Within rev-vdW-DF2, the surface reaction AlH(CH3)F_ads → AlH(CH3)_ads + F_ads on RuAl(110), Al/Ru termination is found to have a r(Al···F) of the scissile bond in the transition structure of 2.81 angstrom, a magnitude of the imaginary frequency at the transition state in the rigid-slab approximation of 55 cm^-1, a Bader charge on the adsorbate in the transition state (net) of -0.01 e and a zero-point vibrational energy correction to the forward reaction barrier of -0.03 eV.